First-principles data

## AlF6NOZn (C2/m), (20-1) surface
r2SCAN results
surface formation energy: 0.42 J/m^2

## SiTeSe (I212121), (112) surface
r2SCAN+rVV10 results
surface formation energy: 0.57 J/m^2

## Zn4Be3Si3O13 (P-43n), (111) surface
r2SCAN results
remark: may be polar
surface formation energy: 1.31 J/m^2

## GaO6Si2Tl (P1), (10-1) surface
r2SCAN results
remark: may be polar
surface formation energy: 1.33 J/m^2

## Ni3O14Y4Zr (R-3m), (11-20) surface, treated as non-magnetic
r2SCAN+U results
surface formation energy: 1.57 J/m^2

## BaNbO6PbV (F-43m), (110) surface
r2SCAN results
surface formation energy: 1.17 J/m^2

## Cu5HgSn2Te4Se4 (P-42m), (001) surface
r2SCAN results
surface formation energy: 0.39 J/m^2

## zinc titanium nitride (P3m1), (11-22) surface
PBEsol results
surface formation energy: 1.62 J/m^2

## Cs2MgSnTe4 (C2/c), (11-2) surface
r2SCAN+rVV10 results
surface formation energy: 0.25 J/m^2

## chalcopyrite manganese germanium diphosphide, (100) surface
r2SCAN results
surface formation energy: 1.29 J/m^2

## AsGe5HgSbSi2 (Imm2), (001) surface
r2SCAN results
surface formation energy: 0.13 J/m^2

## CoGa4 (R-3m), (11-26) surface, treated as non-magnetic
r2SCAN results
surface formation energy: 1.10 J/m^2